Simulation summary

Compound, Space group, Case, Functional, Calculated density [g/cm³], Cohesion energy [eV/atom]
Ge2BN3Cl2, P321, no spin, r²SCAN+rVV10, 2.75, 4.71